Simulation summary

With r2SCAN+rVV10, we obtain for TaCl5 adsorbed on bare InP(110) (coverage 0.68 per nm², intact) (remark: this method missed its lab check) an E_ads (negative for stable adsorption) of -1.81 eV.
With DFT (r2SCAN), we obtain for a Si dangling bond (two O neighbors and one Si neighbor) near the interface between SiO₂ and Si₀.₇₅Ge₀.₂₅(110) pseudomorphically strained to Si (1.4 Å into the amorphous SiO2 from interface 1) (remark: one site in one model; the same calculation in HSE06 missed its lab check) an effective electron correlation energy, U_eff, of the defect in charge state 0 of 0.92 eV.
With r2SCAN-D4/SMD//B3LYP-D4, we obtain for Si–O bond cleavage in Si(OH)₃-OSn(OH)₃ (tin silicate cluster model) by H₃PO₄ in aqueous solution (3 further explicit waters, etchant at 1 mol/L, associative path) (remark: this method missed its lab check; the metal has fewer neighbors than in many solids, so may react far more easily than its film; the metal may hold too few waters; forms with a further bridge, which can be much lower, were left out) a ΔG‡ at 25 °C (maximum rise in G from the reactants or any prior minimum) of 54.4 kJ/mol and a decadic logarithm of the Eyring–Polanyi rate per bond in s⁻¹ at 25 °C with etchant at 1 mol dm⁻³ of 3.3.
Calculations on pseudomorphic Zn on Au(110) with DFT (PBEsol) (remark: the same calculation in r2SCAN+rVV10 missed its lab check on wetting; two layers have merged into one denser, buckled layer; includes a change of the substrate itself; a form with a torn or sheared substrate is lower) yield an energy change per atom on transferring metal from its unstrained bulk to monolayer 2 of 0.19 eV.
Calculations on HCl adsorbed on monolayer MoS₂ (freestanding) (coverage 0.72 per nm², intact) with rev-vdW-DF2//r2SCAN+rVV10 (remark: not checked against measurements) yield an E_ads (negative for stable adsorption) of -0.16 eV.
With hybrid DFT (HSE06), we obtain for N_S in free-standing monolayer 2H-WS₂ a favoured charge state q for E_F in the middle of the gap of -1 e, a highest thermodynamically stable charge state of 0.00 e and a lowest accessible stable charge state q of -1 e.
Calculations on Al on Hf's site next to a vacancy of O in monoclinic HfO2 (P21/c) (charge +2, spin 1/2, on the O site with 3 Hf at a mean 2.08 Å, about C1 symmetry, nucleus: O with 1 Al at 1.86 Å and 1 Hf at 2.13 Å, with the most spin) with hybrid DFT (HSE06) yield a N_p↑ − N_p↓ in the atom's PAW sphere of 0.667 electrons.
With scalar-relativistic r2SCAN, we obtain for the isolated neutral Cl–Se diatomic system (lowest electronic state found) an E(HOMO) at a distance of 0.2 Å of -4.11 eV, an E(HOMO) at a distance of 0.25 Å of -4.70 eV, an E(HOMO) at a distance of 0.3 Å of -4.56 eV, an E(HOMO) at a distance of 0.35 Å of -4.70 eV, an E(HOMO) at a distance of 0.4 Å of -3.66 eV and an E(HOMO) at a distance of 0.45 Å of -2.83 eV.
With ωB97M-V//ωB97X-D3(BJ), we obtain for dissociative electron attachment to gas-phase SiH(NiPr₂) forming NiPr₂⁻ and SiH (remark: not checked against measurements) a thermochemical threshold at 0 K of 3.32 eV.
Calculations on the gas-phase dissociative electron attachment e⁻ + AlMe(PH3) → Al(PH3)⁻ + CH3 with CCSD(T)//ωB97X-D3(BJ) (remark: not checked against measurements) yield a thermochemical threshold at 0 K of 2.41 eV.
With RPBE ΔSCF on r2SCAN+rVV10 geometries, we obtain for an N atom (bonded to 2 C and Ta; N-C 1.45 to 1.46 Å, N-Ta 2.04 Å; one of 2 alike) of intact adsorbed Ta(NMe2)5 on Ir(111), with a quarter layer of O in fcc hollows (2×2) (coverage 0.98 per nm²) (remark: not checked against measurements; at best metastable, as a reacted form is lower; the hole is probably overscreened in this small cell) a core-level N 1s binding-energy shift (relative to N bonded to 2 C and Ta in gaseous Ta(NMe2)5, 1.45, 1.45 and 2.04 Å from its heavy neighbours, after adding the adsorbate-free surface's work function) of 0.46 eV.
With DFT (r2SCAN), we obtain for an O atom (of a hydroxyl; neighbours In at 2.20 Å (which has 5 O), In at 2.22 Å (6 O), In at 2.25 Å (5 O); H at 0.971 Å; 0.97 Å from the defect) at interstitial H (charge -1; as a hydroxyl; nearest metals In at 2.4 Å, In at 2.5 Å, In at 2.5 Å, In at 2.6 Å and In at 3.1 Å) in amorphous In-Ga-Zn oxide (In:Ga:Zn = 10:1:1) (remark: such values missed their lab check; a learned potential made the glass; it may ionize in a larger cell; metals trap two of the electrons, and in HSE06 such forms are almost never as stable as charge +1; includes a lasting rearrangement of the glass) a ¹⁷O quadrupolar coupling constant C_Q of -4.83 MHz and a η (EFG) of 0.34.
Calculations on the gas-phase dissociation GeMe3(NSi2H6) → GeMe3 + NSi2H6 with PBE0-D3(BJ)//ωB97X-D3(BJ) (remark: not checked against measurements) yield a bond cleavage energy at 0 K of 4.05 eV.
Calculations on the etch step NF3(g) → F (on 1 Ge) + NF2 (near the surface, with no covalent bond to it) (NF3 breaking its N-F bond) on bare Ge(111), with adatoms and rest atoms (2×2) (1.66 nm² cell) with r2SCAN+rVV10 yield a F-N separation at the saddle point (bond broken in the reaction) of 1.68 Å and a lower bound on the imaginary frequency of the transition state of 287 cm⁻¹.
Calculations on the reaction Ru(PhEt)(Et-chd·H)* + H2 → RuH(PhEt)* + Et-chd·H2 on methylated amorphous SiO2 (a model of SiOCH), with 2.8 Si-CH3 and 1.4 OH per nm², carrying the product of O-H* + Ru(PhEt)(Et-chd) → O-Ru(PhEt)(Et-chd·H)* (1.45 nm² cell) with HSE06-D3(BJ)//r2SCAN+rVV10 (remark: not checked against measurements; a higher saddle may lie on the way; a lower path may exist; an unconfirmed saddle; its electronic state is in doubt; one patch of a glass that a learned potential made; the slab may have a lower form) yield an E_TS − E_IS, with the adsorbed state as initial state (IS) of 1.32 eV and a transition-state energy referenced to the reactants at infinite separation of 1.25 eV.
With binary-encounter-Bethe (BEB) theory on Hartree-Fock orbitals with an ωB97M-V threshold, we obtain for gaseous BOF (name: fluorooxoboron) (remark: not checked against measurements) a peak total electron-impact ionisation cross-section of 3.76 Å² and a peak position of the electron-impact ionization cross section of 104 eV.